First-principles data

BEEF-vdW run on Mo4TeSSe6 in Cm finished: E_mix (ref. Mo2SSe3 and Mo2TeSe3, both C2/m) = 3.482 meV per atom